Calculated properties

According to EAM (force field), the (100) facet of Pt₃Au₂Cu [C2/m] (4.2 Å film) has a surface energy of 1.92 J/m2.
At the PBE level, ScPb₂NbO₆ [Amm2] shows an E_form of -2.32 eV atom⁻¹.
According to PBEsol, the Cd_Hg⁰ defect (site 1 of 4) in ordered Cd₀.₂₅Hg₀.₇₅Te [Pmm2] (32-atom cell, from the pure elements) has a formation enthalpy of -0.46 eV.
At the PBEsol level, the Ga_Sn defect in ordered Sn₀.₁₂₅Ge₀.₈₇₅ [Cm] (1 in 4) shows a unit-cell parameter a of 15.17 Å, a b of 4.029 Å, a lattice parameter c of 7.075 Å, a ⟨d⟩ from the doped site to its 4 NNs of 2.448 Å and a ΔV/V (per-atom volumes) of -1.716 %.
At the LDA level, the (001) surface of alpha-cristobalite SiO2 [P41212] (10.6 Å film) shows a calculated band gap of 4.49 eV. Experimentally, bulk SiO2 (phase not stated) has a band gap of 9.0 eV (300 K).
At the MACE-MPA-0 (machine-learned potential) level, Fe2PtNi3 [P4/mmm] shows an E_form of -0.06 eV atom⁻¹.
At the PBEsol level, the (112̄0) facet of CdGa₄As₄S [R3m] (6.0 Å film) shows a surface energy of 0.66 J/m2.
At the optB86b-vdW level, MoSTe [P3̄m1] (remark: doubtful: the gap is so narrow that the bands may be crossed or inverted) shows a calculated band gap of 0.04 eV.
At the r2SCAN+rVV10 level, the (010) facet of Fe₆Co₅Ni [Cmmm] (17.8 Å film) shows a magnetic moment of 2.33 Bohr magnetons per atom.
According to RPBE, ordered MgSn₀.₅Si₀.₅O₃ [R3] (remark: doubtful: it includes the strain energy of another functional's geometry) has a mixing enthalpy with respect to R3̄ MgSiO₃ and R3̄ MgSnO₃ of 33.34 meV/atom.
According to PBE, the (110) surface of TiRhCoAl [P4mm] (6.4 Å film) has a calculated band gap of 0.00 eV.
At the PET-OMat-S (machine-learned potential) level, the Fe_Ir defect in IrCuAl₄ [R3̄m] (1 in 4) shows a substitutional energy of 1.91 eV.
At the r2SCAN+rVV10 level, the (100) surface of CoPtGe2 [Pmn21] (7.2 Å film) (remark: doubtful: it includes the strain energy of another functional's geometry) shows a surface energy of 1.90 J/m2.
At the r2SCAN level, TiBiRu₂O₆ [R3] shows a magnetic moment of 0.10 Bohr magnetons per atom.
At the PBE+D3 level, the P_S defect in demicheleite-(Cl) (BiSCl) (1 in 8) (remark: doubtful: it includes the strain energy of another functional's geometry) shows a substitutional energy of 2.24 eV.
According to PBEsol, the Mg_Si defect (site 5 of 9) in ordered Ge₀.₂₅Si₀.₇₅ [P3m1] (1 in 27) (remark: doubtful: it includes the strain energy of another functional's geometry) has a substitutional energy of 1.99 eV.
At the LDA level, the (112̄0) facet of EuGe2-type CaSi₂ (5.8 Å film) shows an electronic density of states near the Fermi level (within about 0.2 eV) of 0.506 states/eV per atom.
At the PBEsol level, ordered PdSi₀.₅Ge₀.₅ [P2₁] shows a calculated band gap of 0.00 eV.
According to LDA, a neutral N vacancy (next to 3 Hf and 2 Mo) in HfMoN2 [P-6m2] (32-atom cell, from the pure elements) (remark: doubtful: it includes the strain energy of another functional's geometry) has a formation enthalpy of 3.22 eV.
At the PET-OMat-S (machine-learned potential) level, the (11-20) surface of B2NP [R3m] (8.7 Å film) shows a surface energy of 0.41 J/m2.
At the RPBE level, the (100) facet of Li₂Sn₅ [P4/mbm] (5.1 Å film) shows a work function of 3.62 eV.
At the PET-OMAD-S (machine-learned potential) level, the (112̄0) facet of HfNiSi₄ [R3̄m] (7.3 Å film) shows a surface energy of 1.60 J/m2.
According to MACE-MPA-0 (machine-learned potential), GaAl2 [C2/c] has an E_form of 0.02 eV atom⁻¹.
At the LDA level, ordered In₃Te₃.₅Se₀.₅ [R3m] (far pair) (remark: doubtful) shows an electronic density of states near the Fermi level (within about 0.4 eV) of 0.264 states/eV per atom.
According to r2SCAN, the N_P defect (next to 3 Al and 1 P) in ordered Ga₀.₅Al₀.₅P [R3m] (1 in 14) has a unit-cell parameter a of 3.793 Å, a lattice parameter c of 19.06 Å, a ⟨d⟩ from the doped site to its 4 NNs of 1.961 Å and a ΔV/V (per-atom volumes) of -4.494 %.
According to LDA, a two-dimensional crystal of MoTe₄Br [P1̄] (1 layer) has an electron affinity χ of 4.40 eV.
At the rigid-ion Morse (force field) level, Zn2SnSiO6 [R3] shows a bulk modulus K of 159 GPa.
According to PBEsol, Cd₃TeS₂ [Cmc2₁] has a density ρ of 5.304 g/cm³, an average nearest-neighbor distance of 2.578 Å, a unit-cell parameter a of 12.84 Å, a b of 7.394 Å, a lattice parameter c of 6.976 Å and an avg. distance from S to its 4 NNs of 2.535 Å.
According to PBEsol, the V_Cd⁰ defect in CdTe [I4̄m2] (under +0.75% of biaxial strain in the (001) plane, 32-atom cell) has a mean outward relaxation of the nearest neighbours around the defect of -0.287 Å and a maximum change in position of a host atom of 0.287 Å.
According to r2SCAN+D3(BJ), the (110) facet of antifluorite Li₂Te (11.5 Å film) has an ionization energy of 5.38 eV.
At the PET-MAD-S 1.6 (machine-learned potential) level, ordered Mo₀.₇₅W₀.₂₅Si₂ [Immm] shows an isotropic shear modulus μ (Hill approximation) of 179.2 GPa, an aggregate Young's modulus Y (VRH) of 410.4 GPa, a polycrystalline Poisson's ratio ν (Hill average) of 0.145, a speed of sound (longitudinal, polycrystalline) of 7.716 km s⁻¹, a shear sound speed (polycrystalline) of 4.971 km s⁻¹ and a θD from the mean sound velocity of 686.0 K.
According to PBE, TiMoN₂ [P3̄m1] has an electronic density of states near the Fermi level (within about 0.2 eV) of 0.272 states/eV per atom and a mean carrier speed at the Fermi energy of 3.656 10⁵ m/s.